Simulation summary

the RPA on two polymorphs (on r2SCAN's orbitals) predicts that Au1 Mg1 [I4_1/amd, no. 141] has an E_RPA − E_RPA(other polymorph) of 57 meV atom⁻¹.